Mg2SiO4 (Cmc21), As substituting for Si, 1 in 6 by PBEsol -> net μ_spin per cell 0.981 μ_B, highest spin magnetic moment among all atomic sites 0.197 μ_B
MnScAsO (P4/nmm), neutral vacant Mn site, cell size N_atoms = 32 by r²SCAN (remark: doubtful) -> net μ_spin per cell 26.97 μ_B
ilmenite-type ZnSnO3 (R-3), Re substituting for Zn, 1 in 8 by LDA -> net μ_spin per cell 3 μ_B
alpha-quartz germanium(IV) oxide (P3121), Mo replacing Ge, site fraction 1/9 by r²SCAN -> net μ_spin per cell 2 μ_B
Ga3N2As (P63mc), neutral vacant Ga site (next to 3 N), cell size N_atoms = 48 by B3PW91 (remark: doubtful) -> net μ_spin per cell 0.500 μ_B, highest spin magnetic moment among all atomic sites 0.093 μ_B
SrBaSi (F-43m), neutral vacant Ba site, cell size N_atoms = 24 by r²SCAN (remark: doubtful: the moment doesn't fit the electron count, so bands are partly filled on this k-mesh) -> net μ_spin per cell 0.667 μ_B, highest spin magnetic moment among all atomic sites 0.066 μ_B
AlGa6As4Sb3 (Cm), neutral Ga-on-As antisite defect (site 1 of 4), cell size N_atoms = 42 by r2SCAN+D3(BJ) (remark: doubtful: the moment doesn't fit the electron count, so bands are partly filled on this k-mesh) -> net μ_spin per cell 0.629 μ_B, highest spin magnetic moment among all atomic sites 0.071 μ_B
manganese monoselenide (MnSe) (P4/nmm), Bi replacing Mn, site fraction 1/16 by HSE06 -> net μ_spin per cell 4 μ_B, highest spin magnetic moment among all atomic sites 4.316 μ_B
thortveitite-type indium pyrosilicate, W replacing In, site fraction 1/6 by r²SCAN -> net μ_spin per cell 3 μ_B
RbCaCl3 (R3c), neutral Ca-on-Rb antisite, 40-atom cell by MS0 -> net μ_spin per cell 1 μ_B, highest spin magnetic moment among all atomic sites 0.104 μ_B
LiO (P42/mnm), neutral H interstitial, 32-atom cell by TASK (remark: doubtful) -> net μ_spin per cell 0.134 μ_B, highest spin magnetic moment among all atomic sites 0.180 μ_B
Cr2SrK2O8 (R-3m), neutral vacant Sr site, cell size N_atoms = 52 by RS-DDH -> net μ_spin per cell 2 μ_B, highest spin magnetic moment among all atomic sites 0.188 μ_B
Ru2VSi (P4/mmm), Mo replacing vanadium, site fraction 1/8 by optB88-vdW -> net μ_spin per cell 5.236 μ_B, highest spin magnetic moment among all atomic sites 0.885 μ_B
Li2Cr9Si16 (P1), two dopants in close proximity by GAM -> net μ_spin per cell 5.915 μ_B, highest spin magnetic moment among all atomic sites 1.170 μ_B
ScIn2AlO6 (C2/m), N substituting for O (3-fold site), 1 in 24 by r²SCAN -> net μ_spin per cell 1 μ_B, highest spin magnetic moment among all atomic sites 0.720 μ_B
2H epsilon-gallium monoselenide, Au replacing Se (site 2 of 2), site fraction 1/16 by r²SCAN (remark: doubtful: the moment doesn't fit the electron count, so bands are partly filled on this k-mesh) -> net μ_spin per cell 0.778 μ_B, highest spin magnetic moment among all atomic sites 0.090 μ_B
NaO2Cl (C2/c), Se substituting for Cl, 1 in 6 by r²SCAN -> net μ_spin per cell 1 μ_B, highest spin magnetic moment among all atomic sites 0.173 μ_B
SnCoLi2S4 (Pc), Fe replacing Co, site fraction 1/4 by r²SCAN -> net μ_spin per cell 13 μ_B, highest spin magnetic moment among all atomic sites 3.410 μ_B
AgPd14Mn (P4/mmm), neutral vacant Pd site (site 2 of 5), cell size N_atoms = 32 by HISS -> net μ_spin per cell 18.58 μ_B, highest spin magnetic moment among all atomic sites 4.542 μ_B
Ga4CaSrO8 (Imm2), neutral F interstitial, cell size N_atoms = 28 by r²SCAN -> net μ_spin per cell 1 μ_B, highest spin magnetic moment among all atomic sites 0.696 μ_B
AuOCl (R-3), P substituting for O, 1 in 12 by PBEsol+D3 -> net μ_spin per cell 1 μ_B, highest spin magnetic moment among all atomic sites 0.376 μ_B
Mo4Cr2S4AsSe7 (Cm), middle pair by LDA (remark: doubtful) -> net μ_spin per cell 0.372 μ_B, highest spin magnetic moment among all atomic sites 0.199 μ_B
Hg3Cd2S3Se2 (Imm2), Sb replacing Se (site 2 of 2), site fraction 1/6 by LDA (remark: doubtful) -> net μ_spin per cell 0.000 μ_B, highest spin magnetic moment among all atomic sites 0.000 μ_B
8H-zinc monosulfide, Ti replacing Zn (site 4 of 4), site fraction 1/24 by r²SCAN -> net μ_spin per cell 2 μ_B, highest spin magnetic moment among all atomic sites 1.489 μ_B
chalcopyrite copper thiogallate, Pd replacing Cu, site fraction 1/8 by PBEsol (remark: doubtful) -> net μ_spin per cell 0.148 μ_B, highest spin magnetic moment among all atomic sites 0.059 μ_B
AgRbO2 (C2/c), P replacing O, site fraction 1/16 by PBEsol -> net μ_spin per cell 1 μ_B, highest spin magnetic moment among all atomic sites 0.423 μ_B
double perovskite NbCoSr2O6 (Fm-3m), Hf replacing Nb, site fraction 1/4 by DD-PBE0 (remark: doubtful: the run may have ended in a false, metastable or unconverged electronic or spin state) -> net μ_spin per cell 1 μ_B, highest spin magnetic moment among all atomic sites 0.112 μ_B
CsSrBr3 (R-3), neutral Br vacancy, 30-atom cell by TASK -> net μ_spin per cell 1.004 μ_B, highest spin magnetic moment among all atomic sites 0.043 μ_B
BaTa6O16 (Amm2), Ru substituting for Ta (site 4 of 4), 16.7% Ru by DD-PBE0 (remark: doubtful: the moment doesn't fit the electron count, so bands are partly filled on this k-mesh) -> net μ_spin per cell 1.665 μ_B, highest spin magnetic moment among all atomic sites 1.099 μ_B
Bi2PrO4I (P4/mmm), neutral Bi-on-I antisite defect, cell size N_atoms = 32 by HISS -> net μ_spin per cell 6.002 μ_B, highest spin magnetic moment among all atomic sites 1.910 μ_B
Nb2SrBa3O9 (P-3m1), C replacing O (6-fold site), site fraction 1/18 by r2SCAN+D3(BJ) -> net μ_spin per cell 2 μ_B, highest spin magnetic moment among all atomic sites 1.224 μ_B
Cu2Ni3Ru2 (R-3m), Au replacing Ni (next to 12 Ni), x_Au = 16.7% by optB88-vdW (remark: doubtful) -> net μ_spin per cell 1.881 μ_B